DFT results

Pt$_{2}$NaP [No. 129]
functional: r²SCAN
shear modulus: 33 GPa
Young's modulus: 83 GPa

OsBeCa$_{2}$N$_{4}$ [No. 82], NM calculation
functional: r²SCAN+rVV10
shear modulus: 60 GPa
Young's modulus: 157 GPa